Within PBEsol, the Al1 Cu5(001) surface (P2/m) (19.0 Å film) is found to have a density of states within about 0.2 eV of the Fermi level of 0.294 states/eV per atom.

Al1 Ga2 O6 Sc1 (R3) was studied in PBEsol, where its mean electron mass equals 0.37 m_e.

The neutral point defect Sb_As in As1 Ge2 Sb1 Te5 (P3m1) (36-atom cell) was studied in rev-vdW-DF2, where its calculated gap between filled and empty levels equals 0.139 eV.

the Ge1 Si1 Ti1 Zr1(010) surface (P21/m) (7.4 Å film) was studied in PBE, where its work function equals 3.79 eV.

BaCaTiRuO6 (Pmmm) was studied in RPBE+U, where its density of states within about 0.4 eV of the Fermi level equals 0.345 states/eV per atom.

Within optB88-vdW, Ga4AlP2As3 (R3m) is found to have a hole mass (harmonic mean over directions) of 0.153 m_e.

Within SevenNet-l3i5 (machine-learned potential), the orthorhombic CoP(100) surface (5.0 Å film) is found to have a surface energy of 1.92 J/m2.

Ge (Ia-3) was studied in PBEsol, where its density of states within about 0.4 eV of the Fermi level equals 0.245 states/eV per atom.

the rutile-type SiO2(110) surface (14.8 Å film) was studied in MACE-MPA-0 (machine-learned potential), where its surface energy equals 1.02 J/m2. As measured, SiO2 (amorphous, fused silica) has a mean surface energy of 0.3 J/m² (approximate, solid-vapour).

Within PET-OMAD-S (machine-learned potential), Al4 Cu1 Rh1 (I422) is found to have a shear modulus (Hill average) of 16.44 GPa, a Young's modulus (Hill average) of 47.07 GPa, an elastic constant C11 of 136.3 GPa, an elastic constant C12 of 134.2 GPa, an elastic constant C13 of 77.79 GPa and an elastic constant C33 of 178.9 GPa.

Within HSE06@PBE, the Ge1 Si1(0001) surface (P-6m2) (12.9 Å film, hydrogen-capped) is found to have an electron affinity of 3.35 eV.

Within r²SCAN+rVV10, Al2 As5 Ga1 In2 (R3m) is found to have a hole mass (harmonic mean over directions) of 0.164 m_e.

N substituting for S (site 3 of 4) in Zn3Al2S6 (R3) (1 in 18) was studied in r2SCAN, where its lattice constant a equals 6.505 Å, its lattice constant c equals 18.30 Å, its mean distance from the doped site to its 3 nearest neighbours equals 1.935 Å and its change in volume per atom equals -1.746 %.

Within r2SCAN, PbSi5Ge6 (P3m1) is found to have a density of states within about 0.4 eV of the Fermi level of 0.084 states/eV per atom.

Within r2SCAN, HfTa2C3 (Immm) is found to have an energy of formation of -0.91 eV/atom.

Within PBE, the Al1 As1 Ge1 Se1(110) surface (P4/mmm) (16.4 Å film) is found to have a calculated band gap of 0.00 eV.